Calculated properties

| formula | symmetry | method | bulk modulus [GPa] |
|---|---|---|---|
| Ca2O16RbTh2Ti4V | P2_1/c, monoclinic | r2SCAN meta-GGA | 114 |
| CaMgHf2O6 | Pmc21 | r2SCAN meta-GGA | 170 |
| Mg3NiP8Si4 | C2, monoclinic | r2SCAN meta-GGA | 82 |
| SbSe6Ta3 | P6_322, hexagonal | r2SCAN+rVV10 | 70 |
| B13C4N13 | Cc, monoclinic | r2SCAN+rVV10 | 146 |
| Ba3SrTi6HO13 | Cmmm | r2SCAN meta-GGA | 144 |
| TiVRu2 intermetallic | Fm-3m, cubic | r2SCAN meta-GGA | 240 |
| strontium iridium oxide (Sr3IrO6) | R-3, rhombohedral | r2SCAN+rVV10 | 110 |